Sn₂CSi (space group P6̄m2) by SevenNet-l3i5 (machine-learned potential) -> atomic volume 21.5 A^3/atom
HfSn2S6 (space group R-3) by MACE-MPA-0+D3(BJ) (machine-learned potential) (remark: without LO-TO splitting) -> highest optical phonon frequency at Γ 333 cm^-1
Ba₄P₂IBr (space group P2/m) by PET-MAD-S 1.6 (machine-learned potential) -> atomic volume 39.0 A^3/atom
Ir₂CaBP (space group I4mm) by r²SCAN -> electrical resistivity at 300 K 25.7 uOhm cm
Ti₅NbC₆ (space group P3̄m1), -1.5% uniaxial deformation along [0001] by r²SCAN (remark: without LO-TO splitting) -> highest optical phonon frequency at Γ 742 cm^-1
TcBa₂H₇ (space group Cm), +4.5% shear, axes [001] and [010] by PET-OMat-S+D3(BJ) (machine-learned potential) -> strain energy 0.793 meV per atom, shearing stress (τ) 0.282 GPa
Ga₃IrSr (space group I4mm) by HSE -> minimum optical phonon frequency ω_min at the Γ point (imaginary modes negative) 82.13 cm^-1
FeInF₆ (space group P1̄), uniaxial [112̄0] strain of -1.5%, laterally clamped by r²SCAN -> computed band gap 2.73 eV
Zn₂TlLa₃ (space group P3̄m1) by GGA-PBEsol -> atomic volume 26.8 A^3/atom
Cu₂LuLaO₂Se₂ (space group P4mm) by r²SCAN -> minimum optical phonon frequency ω_min at the Γ point (imaginary modes negative) 48.04 cm^-1, one-third of the trace of the high-frequency dielectric tensor 7.304, long-wavelength index of refraction (isotropic average) 2.703
Zn5SSe4 (space group R3m), +1.2% biaxial strain in the (11-20) plane by GGA-PBEsol (remark: doubtful) -> static relative permittivity 10.3
ordered EuSe₀.₂₅Te₀.₇₅ (space group R3̄m) by r²SCAN (remark: doubtful: the average over energy may be far from the value at the Fermi level itself, and can even change the other way) -> electronic DOS in a window of about ±0.2 eV centered on the Fermi energy 1.386 states/eV per atom
Ga₅In₂P₃As₄ (space group R3m) by vdW-DF3-opt2 (remark: doubtful: it includes the strain energy of another functional's geometry) -> enthalpy of formation -0.30 eV/atom
PbZrP2O8 (space group P-3m1) by GGA-PBEsol -> enthalpy of formation -2.52 eV/atom
Nb2MoW (space group Ama2) by r²SCAN -> avg. distance from Mo to its 14 NNs 2.994 Å
ordered InP₀.₇₅Sb₀.₂₅ (space group Pmm2) by r²SCAN -> enthalpy of formation -0.31 eV/atom